DFT results

- clean α-Al2O3(0001), F atom (bonded to Al of the surface; F-surface Al 1.64 Å) of reacted MoF6 (split into F4Mo (on Al and O) and 2 × F (on Al)), surface concentration Γ = 0.73 nm⁻²: r²SCAN ΔSCF on r²SCAN+rVV10 geometries (remark: not checked against measurements; other products may be lower) core-level F 1s binding-energy shift (relative to F bonded to Mo in gaseous MoF6) -3.70 eV, initial-state part of the F 1s shift (relative to F bonded to Mo in gaseous MoF6) -4.03 eV, final-state (screening) part of the F 1s shift (relative to F bonded to Mo in gaseous MoF6) 0.33 eV
- dried amorphous SiO2, with strained, exposed Si and 1.4 free OH per nm², F atom (in C5HF6O2; bonded to C; one of 6 alike) of reacted hexafluoroacetylacetone (enol) (split into C5HF6O2 (on Si) and H (on O)), coverage 0.69 per nm²: HSE06 ΔSCF on r²SCAN+rVV10 geometries (remark: not checked against measurements; one small patch, and a learned potential made the glass; the surface is metastable, as it has a lower form; other products may be lower) core-level F 1s binding-energy shift (relative to F bonded to C in gaseous Hhfac, 1.34 Å from its heavy neighbour) -0.78 eV
- pristine (001) facet of m-HfO2, F atom (in F5W; bonded to W, and to Hf of the surface; F-W 2.12 Å, F-surface Hf 2.10 Å) of reacted WF6 (split into F5OW (with O from the slab, on Hf) and F (on Hf)), surface concentration Γ = 0.95 nm⁻²: r²SCAN ΔSCF on r²SCAN+rVV10 geometries (remark: not checked against measurements; the surface is metastable, as it has a lower form; other products may be lower) core-level F 1s binding-energy shift (relative to F bonded to W in gaseous WF6) -1.76 eV, initial-state part of the F 1s shift (relative to F bonded to W in gaseous WF6) -0.70 eV, final-state (screening) part of the F 1s shift (relative to F bonded to W in gaseous WF6) -1.06 eV
- uncovered (0001) face of ruthenium, F atom (in F5Mo; bonded to Mo, and to Ru of the surface; F-Mo 1.98 Å, F-surface Ru 2.17 Å; one of 2 alike) of the adsorbed product of the step MoF6 → MoF5* + F*, surface concentration Γ = 0.99 nm⁻²: RPBE ΔSCF on r²SCAN+rVV10 geometries (remark: not checked against measurements; the product may have lower forms) core-level F 1s binding-energy shift (relative to F bonded to Mo in gaseous MoF6, after adding the adsorbate-free surface's work function) -3.95 eV
- amorphous Si3N4 with 4.3 NH2 and 4.3 NH per nm², F atom (in F3Si; bonded to Si; one of 3 alike) of reacted SiF4 (split into F3Si (on N) and F (on Si)), coverage 0.86 per nm²: r²SCAN ΔSCF on r²SCAN+rVV10 geometries (remark: not checked against measurements; one small patch, and a learned potential made the glass; the surface is metastable, as it has a lower form; other products may be lower) core-level F 1s binding-energy shift (relative to F bonded to Si in gaseous SiF4) -3.36 eV, initial-state part of the F 1s shift (relative to F bonded to Si in gaseous SiF4) -1.77 eV, final-state (screening) part of the F 1s shift (relative to F bonded to Si in gaseous SiF4) -1.59 eV
- bare Si(100), with buckled dimers (p(2×2)), F atom (bonded to C; one of 6 alike) of intact adsorbed hexafluorobutadiene, coverage 0.85 per nm²: PBEsol ΔSCF on r²SCAN+rVV10 geometries (remark: not checked against measurements) core-level F 1s binding-energy shift (relative to F bonded to C in gaseous C4F6, 1.31 Å from its heavy neighbour) -3.63 eV
- uncovered (111) face of iridium, F atom (in F3S; bonded to S; one of 3 alike) of reacted SF4 (split into F3S (on Ir) and F (on Ir)), surface concentration Γ = 0.98 nm⁻²: RPBE ΔSCF on r²SCAN+rVV10 geometries (remark: not checked against measurements; other products may be lower) core-level F 1s binding-energy shift (relative to F bonded to S in gaseous SF4, the mean over its unlike such atoms, after adding the adsorbate-free surface's work function) -4.23 eV
- non-crystalline InGaZnO4 carrying 6.9 OH per nm² of surface, F atom (in F5W; bonded to W, and to Ga of the surface) of the adsorbed product of the step O-H* + WF6 → O-WF5* + HF, surface concentration Γ = 0.86 nm⁻²: HSE06 ΔSCF on r²SCAN+rVV10 geometries (remark: not checked against measurements; one small patch, and a learned potential made the glass; the surface is metastable, as it has a lower form; the product may have lower forms) core-level F 1s binding-energy shift (relative to F bonded to W in gaseous WF6) -2.95 eV
- clean TiN(100), F atom (in C4F5; bonded to C, and to Ti of the surface) of reacted hexafluorobutadiene (split into C4F5 (on Ti) and F (on Ti)), surface concentration Γ = 0.86 nm⁻²: RPBE ΔSCF on r²SCAN+rVV10 geometries (remark: not checked against measurements; other products may be lower) core-level F 1s binding-energy shift (relative to F bonded to C in gaseous C4F6, 1.35 Å from its heavy neighbour, after adding the adsorbate-free surface's work function) -3.55 eV